4H-carborundum, fluorine at the carbon position neighboring an interstitial nitrogen atom, 4H polytype, charge +1, spin 1/2, on the hexagonal site of C, about Cs symmetry, nucleus: Si with 4 C at 1.88 Å, 4.26 Å from the atom with the most spin by HSE06 (remark: a lower, rearranged state exists; the isotropic part lacks core polarization) => ²⁹Si HFC A_xx (principal value of smallest magnitude) -8.23 MHz, middle principal silicon-29 HFC value by magnitude -8.75 MHz, ²⁹Si principal hyperfine coupling constant of largest magnitude -20.4 MHz
diamond cubic Si in Fd-3m, Au on Si's site next to interstitial C, charge 0, spin 3/2, about Cs symmetry, nucleus: Si with 3 Si at 2.34 to 2.35 Å and 1 Au at 2.49 Å, 5.06 Å from the atom with the most spin, mean of 2 alike by HSE06 (remark: a state with opposed spins is lower; the ground state is unsure; the isotropic part lacks core polarization) => ²⁹Si HFC A_xx (principal value of smallest magnitude) -34.3 MHz, middle principal silicon-29 HFC value by magnitude -34.6 MHz, ²⁹Si principal hyperfine coupling constant of largest magnitude -66.8 MHz
β-trisilicon tetranitride, aluminum at the silicon position neighboring a nitrogen vacancy, charge +1, spin 1/2, on the N site with 3 Si at a mean 1.73 Å, about Cs symmetry, nucleus: Si with 4 N at 1.72 to 1.76 Å, 2.97 Å from the atom with the most spin, mean of 2 alike by HSE06 (remark: this charge is never the stable one; the isotropic part lacks core polarization) => ²⁹Si HFC A_xx (principal value of smallest magnitude) -6.36 MHz, middle principal silicon-29 HFC value by magnitude -6.49 MHz, ²⁹Si principal hyperfine coupling constant of largest magnitude -7.79 MHz